Simulation summary

| Crystal | Space group | Case | Functional | Remark | IP [eV] |
|---|---|---|---|---|---|
| (001) GeSi<sub>5</sub> surface | P2/c, #13 | 4.1 Å layer with hydrogen surface passivation | sX-LDA | - | 6.08 |
| (010) SrHOI surface | Pnma, #62 | 6.3-Å-thick slab | r²SCAN | - | 5.32 |
| Ga4Al2AsSb5 | C2 | (100) surface, 6.4 Å film | HSE | - | 5.18 |
| ScO<sub>2</sub> (scandium oxide) | C2/m, #12 | (010)-oriented surface, 5.0-Å-thick slab | r²SCAN+D3(BJ) | - | 4.54 |
| Tl<sub>2</sub>TiO<sub>3</sub> (thallium titanium oxide) | Pnma, #62 | (100)-oriented surface, 12.6-Å-thick slab | r²SCAN | - | 5.26 |
| Zn2SeTe | I-42d | (110) surface, 6.2 Å film | r²SCAN | - | 5.66 |
| (100) CoPSe surface | P2<sub>1</sub>/c, #14 | 16.6-Å-thick slab | HSE | - | 5.29 |
| KLi<sub>2</sub>As (potassium lithium arsenide) | Pmmn, #59 | (010)-oriented surface, 9.9-Å-thick slab | MS2 | - | 3.09 |
| LiTlSe2 | I-42d | (110) surface, 10.5 Å film | WC | - | 5.89 |
| MnTeMoO<sub>6</sub> | P2<sub>1</sub>2<sub>1</sub>2, #18 | ultrathin sheet, 2-layer-thick film | rVV10 | not the ground state | 6.05 |
| FrSnAs (francium tin arsenide) | P6<sub>3</sub>mc, #186 | (10-10)-oriented surface, 7.3-Å-thick slab | r²SCAN | - | 2.81 |
| (100) CrAsTe surface | Pca2<sub>1</sub>, #29 | 12.6-Å-thick slab | r²SCAN | - | 5.08 |
| Ag<sub>3</sub>AuSe<sub>2</sub> (silver gold selenide) | R32, #155 | (10-10)-oriented surface, 6.3-Å-thick slab | HSE | - | 6.07 |
| Ba<sub>2</sub>AuP (barium gold phosphide) | Fm-3m, #225 | (110)-oriented surface, 13.8-Å-thick slab | DFT-LDA | - | 3.27 |
| (10-11) RaAs<sub>2</sub>O<sub>6</sub> surface | P-31m, #162 | 10.4-Å-thick slab | GGA-PBEsol | doubtful: the cell isn't fully relaxed | 6.68 |
| Cd<sub>2</sub>HgTe<sub>3</sub> (cadmium mercury telluride) | - | thin film exposing the (010) face, ~14 Å thick ({110} of the parent cubic lattice), outermost Te replaced by Se | r²SCAN | - | 5.38 |
| ZnHfN<sub>2</sub> (zinc hafnium nitride) | I-42d, #122 | (110)-oriented surface, 5.0-Å-thick slab | GGA-PBEsol | - | 3.85 |
| BaHfS<sub>3</sub> (barium hafnium sulfide) | Pnma, #62 | (001)-oriented surface, 13.8-Å-thick slab | r²SCAN | - | 5.99 |
| (010) SrCF surface | C2/m, #12 | 6.1-Å-thick slab | r²SCAN+rVV10 | - | 4.53 |
| Cs<sub>2</sub>AuMnBr<sub>6</sub> (cesium gold manganese bromide) | I4/mmm, #139 | (100)-oriented surface, 15.4-Å-thick slab | r²SCAN | - | 6.36 |
| WMo<sub>2</sub>S<sub>4</sub>Te<sub>2</sub> | Cm, #8 | ultrathin sheet, 2-layer-thick film | rev-vdW-DF2 | - | 5.11 |
| ZnGaSnSb<sub>3</sub> (zinc gallium tin antimonide) | Imm2, #44 | (010)-oriented surface, 8.9-Å-thick slab | DFT-LDA | - | 4.62 |
| HgZn4S3Te2 | Cm | (010) surface, 6.1 Å film | HSE | - | 6.09 |
| (10-11) ilmenite MgTiO<sub>3</sub> surface | - | 8.3-Å-thick slab | GGA-PBEsol | - | 6.16 |
| MgCd3SeTe3 | P3m1 | (11-20) surface, 11.3 Å film | r²SCAN+D4 | - | 5.74 |
| BiSb<sub>3</sub>S<sub>2</sub>Te<sub>4</sub> | Pm, #6 | ultrathin sheet, 1-layer-thick film | DFT-LDA | doubtful | 5.26 |
| CsTlF<sub>2</sub> (cesium thallium fluoride) | C2/m, #12 | (001)-oriented surface, 16.2-Å-thick slab | vdW-DF3-opt1 | - | 5.74 |
| AuSn<sub>4</sub>Sb<sub>3</sub> (gold tin antimonide) | Pmn2<sub>1</sub>, #31 | (110)-oriented surface, 12.0-Å-thick slab | r²SCAN+SOC | - | 4.43 |
| In<sub>3</sub>Ga<sub>3</sub>SSe<sub>5</sub> | - | ultrathin sheet | HSE12 | - | 6.44 |
| La<sub>2</sub>CoAlO<sub>6</sub> (lanthanum cobalt aluminum oxide) | R-3, #148 | (11-20)-oriented surface, 10.7-Å-thick slab | BLYP | - | 4.64 |
| (11-20) CsIF<sub>6</sub> surface | R-3, #148 | 12.2-Å-thick slab | r²SCAN+SOC | - | 7.67 |
| (11-20) In<sub>3</sub>AlAs<sub>2</sub>Sb<sub>2</sub> surface | P3m1, #156 | 6.6-Å-thick slab | GGA-PBEsol | - | 5.03 |